{"formula": "hexagonal MnRuP", "sg": "P-62m, no. 189", "xc": "SevenNet-l3i5 (machine-learned potential)", "remark": "not the ground state", "formation energy [eV per atom]": -0.50}
{"formula": "orthorhombic MgCd5S6", "sg": "C222, no. 21", "xc": "GLLB-SC", "hole mass (harmonic mean over directions) [m_e]": 0.474}